{"compound": "acid hydrolysis of the Hf–O bond in the HfO₂ cluster model HfF₃-OHf(OH)₃ by aqueous H₃O⁺", "system": "3 further explicit waters, etchant at 1 mol/L, hydrolysis", "method": "ωB97M-V/SMD//B3LYP-D4", "remark": "this method missed its lab check; the metal has fewer neighbors than in many solids, so may react far more easily than its film; the metal may hold too few waters; ωB97M-V's barriers on metals are below measured ones; forms with a further bridge, which can be much lower, were left out", "gas-phase electronic contribution to ΔG‡ at 25 °C [kJ mol⁻¹]": 55.1, "continuum solvation contribution to ΔG‡ at 25 °C [kJ mol⁻¹]": 19.1, "contribution of the zero-point energy change to the free energy of activation at 25 °C [kJ mol⁻¹]": -3.6, "thermal enthalpy contribution to the Gibbs free energy of activation at 25 °C [kJ mol⁻¹]": -1.7, "entropy term (-TΔS) of the free energy barrier at 25 °C [kJ mol⁻¹]": 3.0}
{"compound": "attack of HF₂⁻, accompanied by NH₄⁺, that cleaves the Al–N bond of Al(OH)₂(H₂O)-NHAl(OH)₂(H₂O) (a molecular model of AlN) in water", "system": "3 further explicit waters, etchant at 1 mol/L, its parts already together, a path on which the metal first binds the new group", "method": "ωB97M-V/SMD//B3LYP-D4", "remark": "this method missed its lab check; the metal has fewer neighbors than in many solids, so may react far more easily than its film; the metal may hold too few waters; ωB97M-V's barriers on metals are below measured ones; forms with a further bridge, which can be much lower, were left out", "gas-phase electronic contribution to ΔG‡ at 25 °C [kJ mol⁻¹]": 68.4, "continuum solvation contribution to ΔG‡ at 25 °C [kJ mol⁻¹]": -20.3, "contribution of the zero-point energy change to the free energy of activation at 25 °C [kJ mol⁻¹]": -6.2, "thermal enthalpy contribution to the Gibbs free energy of activation at 25 °C [kJ mol⁻¹]": -1.2, "entropy term (-TΔS) of the free energy barrier at 25 °C [kJ mol⁻¹]": 3.0}
{"compound": "the aqueous cleavage of the Si-N bond of Si(NHSiH3)(NH2)2-NH2 (a cluster model of silicon nitride) by OH⁻ with N(CH3)4⁺", "system": "3 further explicit waters, etchant at 1 mol/L, its parts already together, associative path", "method": "ωB97M-V/SMD//B3LYP-D4", "remark": "this method missed its lab check; ωB97M-V's Si-N barriers are far below those from measured etch rates", "gas-phase electronic contribution to ΔG‡ at 25 °C [kJ mol⁻¹]": -15.4, "continuum solvation contribution to ΔG‡ at 25 °C [kJ mol⁻¹]": 15.0, "contribution of the zero-point energy change to the free energy of activation at 25 °C [kJ mol⁻¹]": 11.1, "thermal enthalpy contribution to the Gibbs free energy of activation at 25 °C [kJ mol⁻¹]": -2.2, "entropy term (-TΔS) of the free energy barrier at 25 °C [kJ mol⁻¹]": 59.2}
{"compound": "aqueous-phase reaction Si(CH₂CH₂CF₃)(OH)₂-OSiH₃ + H₃PO₄ breaking the Si-O bond (cluster model of a low-k film or silane monolayer)", "system": "3 further explicit waters, etchant at 1 mol/L, associative path", "method": "ωB97M-V/SMD//B3LYP-D4", "remark": "this method missed its lab check; a lower path may exist", "gas-phase electronic contribution to ΔG‡ at 25 °C [kJ mol⁻¹]": -80.2, "continuum solvation contribution to ΔG‡ at 25 °C [kJ mol⁻¹]": 89.3, "contribution of the zero-point energy change to the free energy of activation at 25 °C [kJ mol⁻¹]": 4.6, "thermal enthalpy contribution to the Gibbs free energy of activation at 25 °C [kJ mol⁻¹]": -3.6, "entropy term (-TΔS) of the free energy barrier at 25 °C [kJ mol⁻¹]": 67.9}
{"compound": "Si–Si bond cleavage in the silicon cluster model SiF₃-SiH₃ by HF₂⁻ in the presence of NH₄⁺ in aqueous solution", "system": "3 further explicit waters, etchant at 1 mol/L, its parts already together, associative path", "method": "ωB97M-V/SMD//B3LYP-D4", "remark": "this method missed its lab check", "gas-phase electronic contribution to ΔG‡ at 25 °C [kJ mol⁻¹]": 164.2, "continuum solvation contribution to ΔG‡ at 25 °C [kJ mol⁻¹]": -112.7, "contribution of the zero-point energy change to the free energy of activation at 25 °C [kJ mol⁻¹]": 0.7, "thermal enthalpy contribution to the Gibbs free energy of activation at 25 °C [kJ mol⁻¹]": -3.2, "entropy term (-TΔS) of the free energy barrier at 25 °C [kJ mol⁻¹]": 8.9}
{"compound": "the aqueous cleavage of the Ge-O bond of Ge(GeH3)(OH)2-OGeH3 (a cluster model of germanium's native oxide) by HF with H3O⁺", "system": "3 further explicit waters, etchant at 1 mol/L, its parts already together, associative path", "method": "ωB97M-V/SMD//B3LYP-D4", "remark": "this method missed its lab check", "gas-phase electronic contribution to ΔG‡ at 25 °C [kJ mol⁻¹]": -150.6, "continuum solvation contribution to ΔG‡ at 25 °C [kJ mol⁻¹]": 106.1, "contribution of the zero-point energy change to the free energy of activation at 25 °C [kJ mol⁻¹]": 9.5, "thermal enthalpy contribution to the Gibbs free energy of activation at 25 °C [kJ mol⁻¹]": 1.0, "entropy term (-TΔS) of the free energy barrier at 25 °C [kJ mol⁻¹]": 55.4}
{"compound": "the aqueous cleavage of the Si-N bond of Si(NHSiH3)2(OH)-NHSiH3 (a cluster model of silicon nitride) by F⁻ with NH4⁺", "system": "3 further explicit waters, etchant at 1 mol/L, its parts already together, associative path", "method": "ωB97M-V/SMD//B3LYP-D4", "remark": "this method missed its lab check; ωB97M-V's Si-N barriers are far below those from measured etch rates", "gas-phase electronic contribution to ΔG‡ at 25 °C [kJ mol⁻¹]": -69.6, "continuum solvation contribution to ΔG‡ at 25 °C [kJ mol⁻¹]": 48.5, "contribution of the zero-point energy change to the free energy of activation at 25 °C [kJ mol⁻¹]": 5.5, "thermal enthalpy contribution to the Gibbs free energy of activation at 25 °C [kJ mol⁻¹]": -3.1, "entropy term (-TΔS) of the free energy barrier at 25 °C [kJ mol⁻¹]": 63.1}
{"compound": "the aqueous cleavage of the Si-N bond of Si(OH)3-NH2 (a cluster model of silicon nitride) by HF2⁻", "system": "2 further explicit waters, etchant at 1 mol/L, associative path", "method": "ωB97M-V/SMD//B3LYP-D4", "remark": "this method missed its lab check; ωB97M-V's Si-N barriers are far below those from measured etch rates", "gas-phase electronic contribution to ΔG‡ at 25 °C [kJ mol⁻¹]": 40.1, "continuum solvation contribution to ΔG‡ at 25 °C [kJ mol⁻¹]": -71.7, "contribution of the zero-point energy change to the free energy of activation at 25 °C [kJ mol⁻¹]": 20.3, "thermal enthalpy contribution to the Gibbs free energy of activation at 25 °C [kJ mol⁻¹]": -2.9, "entropy term (-TΔS) of the free energy barrier at 25 °C [kJ mol⁻¹]": 53.5}
{"compound": "aqueous oxidation of the Si-H bond of SiH2(CH3)-H (a cluster model of hydrogen-rich SiC or SiCO) by HO2⁻", "system": "3 further explicit waters, etchant at 1 mol/L, multistep oxidation", "method": "ωB97M-V/SMD//B3LYP-D4", "remark": "this method missed its lab check", "gas-phase electronic contribution to ΔG‡ at 25 °C [kJ mol⁻¹]": -14.6, "continuum solvation contribution to ΔG‡ at 25 °C [kJ mol⁻¹]": 54.6, "contribution of the zero-point energy change to the free energy of activation at 25 °C [kJ mol⁻¹]": 2.6, "thermal enthalpy contribution to the Gibbs free energy of activation at 25 °C [kJ mol⁻¹]": 0.5, "entropy term (-TΔS) of the free energy barrier at 25 °C [kJ mol⁻¹]": 44.5}
{"compound": "the aqueous cleavage of the Si-N bond of SiF3-NHSi(OH)3 (a cluster model of silicon nitride) by water (helped by H3PO4)", "system": "3 further explicit waters, etchant at 1 mol/L, associative path", "method": "ωB97M-V/SMD//B3LYP-D4", "remark": "this method missed its lab check; ωB97M-V's Si-N barriers are far below those from measured etch rates", "gas-phase electronic contribution to ΔG‡ at 25 °C [kJ mol⁻¹]": 37.0, "continuum solvation contribution to ΔG‡ at 25 °C [kJ mol⁻¹]": 28.1, "contribution of the zero-point energy change to the free energy of activation at 25 °C [kJ mol⁻¹]": -2.5, "thermal enthalpy contribution to the Gibbs free energy of activation at 25 °C [kJ mol⁻¹]": -2.2, "entropy term (-TΔS) of the free energy barrier at 25 °C [kJ mol⁻¹]": 2.7}
{"compound": "F⁻ attack on Si(SiH₃)₃–H (molecular model of silicon) in water with rupture of the Si–H bond", "system": "6 further explicit waters, etchant at 1 mol/L, associative path", "method": "ωB97M-V/SMD//B3LYP-D4", "remark": "this method missed its lab check", "gas-phase electronic contribution to ΔG‡ at 25 °C [kJ mol⁻¹]": 41.3, "continuum solvation contribution to ΔG‡ at 25 °C [kJ mol⁻¹]": 30.6, "contribution of the zero-point energy change to the free energy of activation at 25 °C [kJ mol⁻¹]": -3.6, "thermal enthalpy contribution to the Gibbs free energy of activation at 25 °C [kJ mol⁻¹]": 2.4, "entropy term (-TΔS) of the free energy barrier at 25 °C [kJ mol⁻¹]": 46.7}
{"compound": "Si-Si cleavage reaction between F⁻(aq) and the Si(OH)₃-SiH₂SiH₃ cluster model of silicon", "system": "3 further explicit waters, etchant at 1 mol/L, associative path", "method": "ωB97M-V/SMD//B3LYP-D4", "remark": "this method missed its lab check", "gas-phase electronic contribution to ΔG‡ at 25 °C [kJ mol⁻¹]": -117.5, "continuum solvation contribution to ΔG‡ at 25 °C [kJ mol⁻¹]": 74.2, "contribution of the zero-point energy change to the free energy of activation at 25 °C [kJ mol⁻¹]": 18.7, "thermal enthalpy contribution to the Gibbs free energy of activation at 25 °C [kJ mol⁻¹]": -6.3, "entropy term (-TΔS) of the free energy barrier at 25 °C [kJ mol⁻¹]": 69.9}
{"compound": "the aqueous cleavage of the Si-H bond of SiH3-H by HF with H3O⁺", "system": "3 further explicit waters, etchant at 1 mol/L, its parts already together, direct path with no adduct", "method": "ωB97M-V/SMD//B3LYP-D4", "remark": "this method missed its lab check", "gas-phase electronic contribution to ΔG‡ at 25 °C [kJ mol⁻¹]": 115.8, "continuum solvation contribution to ΔG‡ at 25 °C [kJ mol⁻¹]": -68.0, "contribution of the zero-point energy change to the free energy of activation at 25 °C [kJ mol⁻¹]": 7.0, "thermal enthalpy contribution to the Gibbs free energy of activation at 25 °C [kJ mol⁻¹]": -1.3, "entropy term (-TΔS) of the free energy barrier at 25 °C [kJ mol⁻¹]": 42.7}
{"compound": "aqueous cleavage of the Si-O bond of SiF-O at a corner of the cube Si8O12, whose other corners bear H (a cluster model of SiO2) by HF", "system": "3 further explicit waters, etchant at 1 mol/L, associative path", "method": "ωB97M-V/SMD//B3LYP-D4", "remark": "this method missed its lab check", "gas-phase electronic contribution to ΔG‡ at 25 °C [kJ mol⁻¹]": 31.9, "continuum solvation contribution to ΔG‡ at 25 °C [kJ mol⁻¹]": -29.8, "contribution of the zero-point energy change to the free energy of activation at 25 °C [kJ mol⁻¹]": 7.0, "thermal enthalpy contribution to the Gibbs free energy of activation at 25 °C [kJ mol⁻¹]": -0.8, "entropy term (-TΔS) of the free energy barrier at 25 °C [kJ mol⁻¹]": 56.1}
{"compound": "the aqueous cleavage of the Ti-O bond of TiF3-OTi(OH)3 (a cluster model of TiO2) by OH⁻", "system": "3 further explicit waters, etchant at 1 mol/L, hydrolysis", "method": "ωB97M-V/SMD//B3LYP-D4", "remark": "this method missed its lab check; rough, as its top isn't a saddle; the metal has fewer neighbors than in many solids, so may react far more easily than its film; the metal may hold too few waters; ωB97M-V's barriers on metals are below measured ones; forms with a further bridge, which can be much lower, were left out", "gas-phase electronic contribution to ΔG‡ at 25 °C [kJ mol⁻¹]": 43.6, "continuum solvation contribution to ΔG‡ at 25 °C [kJ mol⁻¹]": -16.3, "contribution of the zero-point energy change to the free energy of activation at 25 °C [kJ mol⁻¹]": -3.4, "thermal enthalpy contribution to the Gibbs free energy of activation at 25 °C [kJ mol⁻¹]": -3.2, "entropy term (-TΔS) of the free energy barrier at 25 °C [kJ mol⁻¹]": 7.3}
{"compound": "H₃O⁺-promoted hydrolysis in water of the Al-O bond in Al(OH)₂(H₂O)-OSi(OH)₃, a cluster model of aluminum silicate", "system": "3 further explicit waters, etchant at 1 mol/L, hydrolysis", "method": "ωB97M-V/SMD//B3LYP-D4", "remark": "this method missed its lab check; the metal has fewer neighbors than in many solids, so may react far more easily than its film; the metal may hold too few waters; ωB97M-V's barriers on metals are below measured ones; forms with a further bridge, which can be much lower, were left out", "gas-phase electronic contribution to ΔG‡ at 25 °C [kJ mol⁻¹]": 94.8, "continuum solvation contribution to ΔG‡ at 25 °C [kJ mol⁻¹]": -33.9, "contribution of the zero-point energy change to the free energy of activation at 25 °C [kJ mol⁻¹]": -9.1, "thermal enthalpy contribution to the Gibbs free energy of activation at 25 °C [kJ mol⁻¹]": -1.1, "entropy term (-TΔS) of the free energy barrier at 25 °C [kJ mol⁻¹]": -2.8}
{"compound": "aqueous cleavage of the Ge-H bond of GeH₃-H by OH⁻ with N(CH₃)₄⁺", "system": "3 further explicit waters, etchant at 1 mol/L, its parts already together, associative path", "method": "ωB97M-V/SMD//B3LYP-D4", "remark": "this method missed its lab check; rough, as its top isn't a saddle; ωB97M-V's barriers for Ge and SiGe are far above those from measured etch rates", "gas-phase electronic contribution to ΔG‡ at 25 °C [kJ mol⁻¹]": 31.1, "continuum solvation contribution to ΔG‡ at 25 °C [kJ mol⁻¹]": 43.3, "contribution of the zero-point energy change to the free energy of activation at 25 °C [kJ mol⁻¹]": -1.8, "thermal enthalpy contribution to the Gibbs free energy of activation at 25 °C [kJ mol⁻¹]": 0.9, "entropy term (-TΔS) of the free energy barrier at 25 °C [kJ mol⁻¹]": 38.9}
{"compound": "reaction in which HF₂⁻, accompanied by NH₄⁺, splits the Si–N bond of the silicon nitride model fragment Si(NH₂)(OH)₂-NH₂ in an aqueous medium", "system": "3 further explicit waters, etchant at 1 mol/L, its parts already together, associative path", "method": "ωB97M-V/SMD//B3LYP-D4", "remark": "this method missed its lab check; ωB97M-V's Si-N barriers are far below those from measured etch rates", "gas-phase electronic contribution to ΔG‡ at 25 °C [kJ mol⁻¹]": -39.9, "continuum solvation contribution to ΔG‡ at 25 °C [kJ mol⁻¹]": -13.8, "contribution of the zero-point energy change to the free energy of activation at 25 °C [kJ mol⁻¹]": 23.2, "thermal enthalpy contribution to the Gibbs free energy of activation at 25 °C [kJ mol⁻¹]": -5.4, "entropy term (-TΔS) of the free energy barrier at 25 °C [kJ mol⁻¹]": 60.5}
{"compound": "splitting of Si(OH)F₂–CH₃ (a cluster mimicking low-k organosilica) at the Si–C bond by NH₂O⁻ under aqueous conditions", "system": "3 further explicit waters, etchant at 1 mol/L, associative path", "method": "ωB97M-V/SMD//B3LYP-D4", "remark": "this method missed its lab check", "gas-phase electronic contribution to ΔG‡ at 25 °C [kJ mol⁻¹]": 169.1, "continuum solvation contribution to ΔG‡ at 25 °C [kJ mol⁻¹]": -38.9, "contribution of the zero-point energy change to the free energy of activation at 25 °C [kJ mol⁻¹]": -12.2, "thermal enthalpy contribution to the Gibbs free energy of activation at 25 °C [kJ mol⁻¹]": -2.9, "entropy term (-TΔS) of the free energy barrier at 25 °C [kJ mol⁻¹]": 8.9}